compound, symmetry, method, result
Ba2YbAmO6, C2/m, DFT-r2SCAN, total magnetic moment per atom 0.00 μB per atom
In2Nb3Se4S2, P-6m2, r2SCAN+rVV10, In 5s electron count per atom (filled states) 1.6; In 5s-band center vs. EF (occupied states) -3.98 eV; In 5p electron count per atom (filled states) 1.3; Nb 4d electron count per atom (filled states) 4.2; Nb 4d-band center vs. EF (occupied states) -2.68 eV; Se 4p electron count per atom (filled states) 4.3